Simulation summary

Task: estimate the HSE06 result for an extra oxygen atom in an interstitial position near the SiO2/SiC(1-100) boundary (4H polytype) (0.0 Å into the 4H-SiC from interface 2, bonded to 1 C + 1 Si at charge +1, bonded to 2 Si at charge -2) (remark: one site in one model; its rebonding leaves an atom further out short of a bond; its depth differs with its charge; this method missed its lab check).
Answer: isotropic C-13 hyperfine coupling of the atom with the most spin (charge state -1) 108.3 MHz

Task: estimate the r2SCAN+rVV10 result for the reaction P-O + H2S → P-SH + H-O of one molecule with one P-O bond in Si32P4O74 model of phosphosilicate glass with one phosphorus atom per eight silicon atoms (at one 1.58 Å bond picked as typical, with the attacked P bonded to 4 O, and the leaving O to 2 P at an angle of 132° to the bond, at the transition state) (remark: the glass is a bond-switching model; the highest of 2 saddles; a higher saddle may lie on the way).
Answer: imaginary wavenumber with the rest of the glass held still 514 cm-1, distance from the attacked P to the leaving O 1.56 Å, distance from the attacked P to the molecule's S 2.75 Å, distance from the molecule's S to the transferred H 1.69 Å and distance from the leaving O to the transferred H 2.91 Å

Q: What does rev-vdW-DF2 on r2SCAN+rVV10 geometries give for the reaction Si-Si + H2S → Si-SH + H-Si of one molecule with one Si-Si bond in hydrogenated amorphous silicon carbide (SiC:H) with 42% H (modelled as Si40C44H60) (mean over 3 typical bonds) (remark: barely checked against measurements; the glass is a bond-switching model; probably about 0.2 eV too low, to judge by coupled cluster on molecules; many such bonds gave no path)?
A: The transition-state energy (relative to the free gas and the empty glass) is 2.61 eV and the activation barrier (from the molecule's lowest state beside the bond) is 1.69 eV.

Q: What does rev-vdW-DF2 on r2SCAN+rVV10 geometries give for the reaction Si-O + HCl → Si-Cl + H-O of one molecule with one Si-O bond in borophosphosilicate glass with three B and two P to 14 Si (modelled as Si28B6P4O75) (at one 1.6 Å bond picked as typical, with the attacked Si bonded to 4 O, and the leaving O to 2 Si at an angle of 138° to the bond) (remark: the same calculation in r2SCAN+rVV10 missed its lab check on reaction energies; the glass is a bond-switching model; the attacked bond doesn't fully break)?
A: The reaction energy (from the free gas and the empty glass, negative if favourable) is 1.20 eV.

Task: estimate the PBE0-D3(BJ)/SMD//B3LYP-D4 result for the aqueous cleavage of the Hf-O bond of Hf(OH)3-OTi(OH)3 (a cluster model of doped or mixed HfO2) by HF2⁻ (3 further explicit waters, etchant at 1 mol/L, a path on which the metal first binds the new group) (remark: this method missed its lab check; includes the metal's uptake of water; the metal may hold too few waters; forms with a further bridge, which can be much lower, were left out).
Answer: Gibbs energy of the reactant complex relative to the separated reactants (25 °C) -49.4 kJ/mol, Gibbs energy of the first transition state relative to the separated reactants (Hf-F forms, 25 °C) 0.7 kJ/mol and Gibbs energy of the third transition state relative to the separated reactants (2 H transfers, 25 °C) -56.2 kJ/mol

Task: estimate the ωB97M-V//ωB97X-D3(BJ) result for the gas-phase dissociation CoFCl(tmeda)⁻ (in loosely held pieces) → CoF(tmeda) + Cl⁻ (tmeda: tetramethylethylenediamine) (remark: not checked against measurements).
Answer: dissociation energy at 0 K 1.28 eV

Q: What does PBE0-D3(BJ)//ωB97X-D3(BJ) give for the gas-phase abstraction Mo((CH3)3CN)2(N(CH3)2)2 + H → Mo((CH3)3CN)2(CH3NCH2)(N(CH3)2) + H2 (remark: the same calculation in ωB97M-V missed its lab check on activation energies)?
A: The activation enthalpy at 298 K (from separated reactants, doublet path) is -4.4 kJ/mol.

Task: estimate the r2SCAN+rVV10 result for the reaction N-H* + GaMe3 → N-GaMe2* + CH4 (first ligand exchange) on (101) face of α-cristobalite (SiO2) bearing 4.9 NH2 per square nanometre (1.63 nm² cell) (remark: the surface is metastable, as it has a lower form).
Answer: zero-point correction to the activation barrier (from the adsorbed state) -0.13 eV, zero-point correction to the transition-state energy (relative to the separated reactants) -0.05 eV, zero-point correction to the adsorption energy before reaction 0.08 eV and zero-point correction to the reaction energy (from the separated reactants to the separated products) 0.03 eV

Q: What does HSE06 give for Os on Al's site in wurtzite AlN (space group P63mc) (charge 0, spin 1/2, about Cs symmetry, nucleus: Al with 4 N at 1.88 to 1.91 Å, 3.25 Å from the atom with the most spin)?
A: The quadrupole coupling eQVzz/h of ²⁷Al is 3.26 MHz, the field-gradient asymmetry η is 0.46, the net spin on the atom (in its Voronoi cell) is 0.004 electrons, the net s spin on the atom (in its PAW sphere) is 0.001 electrons, the net p spin on the atom (in its PAW sphere) is 0.001 electrons and the net d spin on the atom (in its PAW sphere) is 0.001 electrons.

Q: What does r²SCAN give for the (10-15)/[1-210] symmetric tilt GB in hcp Ru (pulled along its normal at 0 K with the lateral lattice held, 60-site bicrystal 2.7 Å across at its narrowest with boundaries 12 Å apart) (remark: not checked against measurements)?
A: The change in the ideal tensile strength from the perfect crystal's (that being pulled the same way in its smallest cell) is -32.9 %.

Task: estimate the r2SCAN on HSE06 geometries result for Mn incorporated on the Si sublattice in sinoite (disilicon dinitride oxide) (charge 0, spin 3/2, about C1 symmetry, nucleus: O with 1 Si at 1.62 Å and 1 Mn at 1.77 Å, 1.77 Å from the atom with the most spin).
Answer: quadrupole coupling eQVzz/h of ¹⁷O -3.40 MHz and net spin on the atom (in its Voronoi cell) 0.098 electrons

Q: What does harmonic transition-state theory on r2SCAN+rVV10//rev-vdW-DF2 give for the reaction Hf(N(CH3)2)3(Cp)* + H* → Hf(N(CH3)2)2(Cp)* + HN(CH3)2* on Hf/N-terminated HfN(100) (remark: the same calculation in rev-vdW-DF2 missed its lab check on barriers; a lower path, on which other bonds change too, may exist; only an estimate, as no saddle converged)?
A: The log10 of the forward rate constant in s⁻¹ (200 °C, per site at unit coverages) is -19.1, the log10 of the forward rate constant in s⁻¹ (300 °C, per site at unit coverages) is -13.2, the log10 of the forward rate constant in s⁻¹ (400 °C, per site at unit coverages) is -9.0 and the log10 of the backward rate constant in s⁻¹ (300 °C, per site at unit coverages) is -15.4.